Computed values

formula; system; theory; remark; electric quadrupole coupling constant C_Q of the O-17 nucleus [MHz]
a-InGaZnO4 cooled at a rate of 270 × 10¹² K/s; "O atom (bonded to 2 In, 1 Ga and 1 Zn; 3.52 Å from the defect) at an O vacancy (charge 0; the missing O was bonded to 3 In and 1 Ga; nearest metals In at 1.5 Å, In at 2.1 Å, In at 2.4 Å, Ga at 2.8 Å and In at 3.7 Å)"; LAK on r²SCAN geometries; "such values missed their lab check; a learned potential made the glass"; 4.50